DFT results

Q: What does PBEsol give for HfTiCN (space group P3m1)?
A: The V/N is 10.8 A^3/atom.

Task: estimate the PBE result for K2AlBZrO6 (space group R3m).
Answer: V/N 14.6 A^3/atom

Q: What does PBE0@PBE give for an isolated sheet of BiSbSeTe2 (space group #12) (2-layer slab)?
A: The E_vac − E_VBM is 5.27 eV.

Q: What does PBEsol give for the (110) surface plane of B2 MgPd (t_film = 9.0 Å)?
A: The E_vac − E_F is 3.80 eV.

Task: estimate the revPBE result for HfTiS4 (space group #7).
Answer: m_e* 0.87 m_0

Task: estimate the PBEsol result for a Mo-for-Nb substitution in bismuth niobate (BiNbO4) (space group #13) (substituted fraction x = 1/4) (remark: doubtful).
Answer: net spin magnetization integrated over the cell 0.000 μB and max. atomic spin moment m_s 0.000 μB

Q: What does PBE+D4 give for a neutral O monovacancy (next to 3 Al and 1 Mg) in MgZnAl4O8 (space group #216) (28-atom supercell, referenced to the pure elements) (remark: doubtful: it includes the strain energy of another functional's geometry)?
A: The energy of formation is 6.76 eV.

Task: estimate the optB86b-vdW result for the (110) surface plane of SrCu2Sb2 (space group #129) (t_film = 9.0 Å).
Answer: electronic density of states near the Fermi level (within about 0.2 eV) 0.429 states/eV per atom

Task: estimate the B3LYP result for the (11-20) surface plane of Al2AsBi (space group #156) (t_film = 6.4 Å).
Answer: theoretical band-gap energy 1.30 eV

Task: estimate the PBE result for the (111) surface plane of L12 PdCu3 (t_film = 8.6 Å).
Answer: E_vac − E_F 4.83 eV

Task: estimate the r2SCAN result for Cd4Se3Te (space group #25).
Answer: V/N 30.4 A^3/atom

Task: estimate the PBE+D3(BJ) result for an I-for-Te substitution (site 2 of 3) in W4Se5Te3 (space group #156) (substituted fraction x = 1/9) (remark: doubtful).
Answer: net spin magnetization integrated over the cell 0.241 μB and max. atomic spin moment m_s 0.040 μB